Computed values

r²SCAN gives a Ga atom (bonded to 4 O; to 5 O without the defect; 2.19 Å from the defect) at an O vacancy with one H 3.0 Å away (charge -1; as H on metal; the missing O was bonded to 3 Ga; the metals nearest to the vacant site are Ga at 1.4 Å, Ga at 1.7 Å, Ga at 2.2 Å, Ga at 3.5 Å and Ga at 3.5 Å) in amorphous In-Ga mixed oxide with a molar In-to-Ga ratio of 1:5 (remark: such values missed their lab check; a learned potential made the glass; metals trap two of the electrons, and in HSE06 such forms are almost never as stable as charge +1; includes a lasting rearrangement of the glass) a ⁷¹Ga C_Q of 16.4 MHz and an asymmetry parameter of the nuclear quadrupole interaction of 0.74. LAK on r2SCAN geometries predicts that a Ga atom (bonded to 5 O at 1.87 to 1.97 Å) in glassy Ga<sub>2</sub>O<sub>3</sub> (defect-free quenched configuration #8) (remark: such values missed their lab check; a learned potential made the glass) has a ⁷¹Ga C_Q of -10.7 MHz. HSE06 on r2SCAN geometries predicts that a Ga atom (bonded to 5 O; 3.78 Å from the defect) at an O vacancy with one H 2.2 Å away (charge -1; as H on metal; the missing O was bonded to 2 Ga and 1 Zn; the metals nearest to the vacant site are Ga at 1.6 Å, Ga at 1.7 Å, Zn at 2.4 Å, Ga at 3.0 Å and Ga at 3.1 Å) in amorphous Ga-Zn mixed oxide with a molar Ga-to-Zn ratio of 5:1 (remark: such values missed their lab check; a learned potential made the glass; metals trap two of the electrons) has a ⁷¹Ga C_Q of 17.1 MHz.